DFT results

formula	case	theory	remark	result
SiOC(CH3)(CHC(CH3)(O)) adsorbed on Sc/Si-terminated ScSi(010) (axes c < a < b)	-	RPBE//rev-vdW-DF2	the same calculation in rev-vdW-DF2 missed its lab check	formation energy ΔEf with respect to gaseous CH4, H2O, SiH4 and H2 4.90 eV
reaction Ir(EtCp)(cod)* → Ir(cod)* + (EtCp)* on Ir(111) precovered with 5.6 CO per nm²	1.61 nm² cell, cod: 1,5-cyclooctadiene	optB88-vdW//rev-vdW-DF2	the same calculation in rev-vdW-DF2 missed its lab check on clean surfaces' barriers; the barrier may be too high, as the path starts above the reactants' lowest state; DFT didn't follow the whole path	activation energy (Ea) relative to the adsorbed reactant state 1.37 eV
the reaction CHCHC(CC)CC* → CCHC(CC)CC* + H* on Al/Ru-terminated RuAl(110)	-	RPBE//rev-vdW-DF2	not checked against measurements	ΔE_rxn (species adsorbed separately) -0.17 eV
Al substituting for Si at the coincidence interface of Si-terminated NiSi2(111) with Ti-terminated TiN(111)	one solute atom per 0.88 nm², matched at 7:12 surface cells, rotated by 10.9°, TiN strained by -2.8% and -2.8%	PBEsol	not checked against measurements; an idealized interface, with no sites tried inside the TiN	min E_seg vs. substitutional solute in bulk NiSi2 (E_seg < 0: segregation favored) 0.18 eV